Simulation summary

Crystal & Case & Theory & Remark & Result \\
\hline
amorphous CaMgSi$_{2}$O$_{6}$ network & reaction Si-O + HF → Si-F + H-O of one molecule with one Si-O bond, lowest found in a search over such bonds & r²SCAN+rVV10 & this method missed its lab check on reaction energies; a learned potential made the glass; the search is unsure in glasses with a metal & energy of the product minus that of the free molecule plus the empty glass -1.44 eV \\
hydroxylated monoclinic HfO$_{2}$ (001) with a bridging OH density of 7.6 nm⁻² & reaction O-H* + (O)2GaMe* → (O)3Ga* + CH4 (later ligand exchange; following O-H* + GaMe3 → O-GaMe2* + CH4 and then O-H* + O-GaMe2* → (O)2GaMe* + CH4; the grafted Ga is bonded to three O of the surface), 1.06 nm² cell & r²SCAN+rVV10 & not checked against measurements & ΔE$_{rxn}$ to the separated products at the best site found 1.37 eV \\
amorphous InGaZnO$_{4}$ with an areal OH density of 6.9 groups/nm² & reaction O-WCl4* + H2O → O-WCl3(OH)* + HCl (co-reactant's ligand exchange; following O-H* + WCl5 → O-WCl4* + HCl; the grafted W is bonded to one O and one OH of the surface), 1.16 nm² cell & HSE06-D3(BJ)//r²SCAN+rVV10 & not checked against measurements; charge probably enters the slab's conduction band, so it's sensitive to the k-mesh and method; its electronic state is in doubt; one patch of a glass that a learned potential made; other bonds change too; the reference surface relaxed to a lower form; the starting fragment isn't quite the equation's & energy of reaction between isolated reactants and isolated products 0.84 eV \\
reaction Al(N(CH3)2)2(Me-amd)* → Al(N(CH3)2)(Me-amd)* + N(CH3)2* on Al-terminated NiAl(100) & Me-amd: N,N'-dimethylacetamidinate & rev-vdW-DF2 & this method puts whole depositions too far uphill & reaction energy E$_{rxn}$, non-interacting separate adsorbates -0.20 eV \\
reaction Cu(hfac)(cod)* → Cu(cyclo[CCH2CH2CHCHCH2CH2CH])(hfac)* + H* on Al-terminated θ-CuAl2(001) & cod: 1,5-cyclooctadiene, hfac: hexafluoroacetylacetonate & RPBE//rev-vdW-DF2 & this method puts whole depositions too far uphill; a bond is so stretched that an adsorbate may be little more than its pieces; the surface itself rearranges & reaction energy E$_{rxn}$, non-interacting separate adsorbates -0.18 eV \\
the reaction Zr(CH3)* + H* → Zr* + CH4* on Al-terminated D023-ZrAl3(110) & - & optB88-vdW//rev-vdW-DF2 & this method puts whole depositions too far uphill & reaction energy E$_{rxn}$, non-interacting separate adsorbates 0.24 eV \\
amorphous MgAl$_{2}$O$_{4}$ network & reaction Mg-O + HF → Mg-F + H-O of one molecule with one Mg-O bond, at one 2.09 Å bond picked as typical, with the attacked Mg bonded to 4 O, and the leaving O to 2 Al and 2 Mg at angles of 84°, 102° and 129° to the bond & r²SCAN+rVV10 & this method missed its lab check on reaction energies; a learned potential made the glass; other bonds change too; the search is unsure in glasses with a metal; the molecule falls apart with no barrier & energy of the product minus that of the free molecule plus the empty glass -0.94 eV \\
pristine GaSb(110) surface & etch step (*F)(*SbH)GaF2 → the surface without it + GaF3(g) (GaF3 leaving; once the site has reacted with 3 HF), 1.58 nm² cell & RPBE//r²SCAN+rVV10 & not checked against measurements & reaction energy to the separated products 0.86 eV \\
MoO(OH)Br$_{2}$(a) → MoOBr$_{2}$(a) + OH(a) at the Si-terminated Mo$_{5}$Si$_{3}$(110) surface & - & optB88-vdW//rev-vdW-DF2 & this method puts whole depositions too far uphill & reaction energy E$_{rxn}$, non-interacting separate adsorbates -0.20 eV \\
CH$_{2}$ICH(ads) → CH$_{2}$CH(ads) + I(ads) on the W(110) surface & - & RPBE//rev-vdW-DF2 & not checked against measurements & reaction energy E$_{rxn}$, non-interacting separate adsorbates -2.36 eV \\
amorphous Y$_{2}$Si$_{2}$O$_{7}$ network & reaction Y-O + NH3 → Y-NH2 + H-O of one molecule with one Y-O bond, lowest found in a search over such bonds & rev-vdW-DF2 on r²SCAN+rVV10 geometries & the same calculation in r2SCAN+rVV10 missed its lab check on reaction energies; a learned potential made the glass; the search is unsure in glasses with a metal; the attacked bond doesn't fully break & energy of the product minus that of the free molecule plus the empty glass -0.36 eV \\
the reaction Ti(cyclo[CCHCHCHCH])Cl3* → TiCl3* + cyclo[CCHCHCHCH]* on Si/Ti-terminated Ti5Si3(0001) & - & optB88-vdW//rev-vdW-DF2 & this method puts whole depositions too far uphill; a bond is so stretched that an adsorbate may be little more than its pieces; the program warned about an electronic state & reaction energy E$_{rxn}$, non-interacting separate adsorbates -0.46 eV \\
bond-breaking step HCOOH* → HCOO* + H* on chlorine-precovered iridium (111), 7.8 Cl nm⁻² & 1.03 nm² cell & r²SCAN+rVV10//rev-vdW-DF2 & not checked against measurements; the search may have missed a lower arrangement of the layer & reaction energy E$_{rxn}$, non-interacting separate adsorbates 0.01 eV \\
SiI$_{3}$CH$_{2}$CHCH$_{2}$_ad → CH$_{2}$CHCH$_{2}$_ad + SiI$_{3}$_ad on NiSi(010) (Ni/Si-term., b < a < c) & - & RPBE//rev-vdW-DF2 & not checked against measurements; an adsorbate has partly split & reaction energy E$_{rxn}$, non-interacting separate adsorbates -0.43 eV \\
amorphous Y$_{2}$O$_{3}$ network & reaction Y-O + NH3 → Y-NH2 + H-O of one molecule with one Y-O bond, at one 2.19 Å bond picked for a low transition state, with the attacked Y bonded to 6 O, and the leaving O to 3 Y at angles of 113° and 124° to the bond & r²SCAN on r²SCAN+rVV10 geometries & the same calculation in r2SCAN+rVV10 missed its lab check on reaction energies; a learned potential made the glass; other bonds change too; the search is unsure in glasses with a metal; the attacked bond doesn't fully break; includes a lasting rearrangement of the glass & energy of the product minus that of the free molecule plus the empty glass -0.13 eV \\
CH$_{2}$CHCH(a) → C$_{2}$H$_{2}$(a) + CH$_{2}$(a) at the Al-terminated Ni$_{2}$Al$_{3}$(10-11) surface & - & optB88-vdW//rev-vdW-DF2 & not checked against measurements & reaction energy E$_{rxn}$, non-interacting separate adsorbates -0.44 eV \\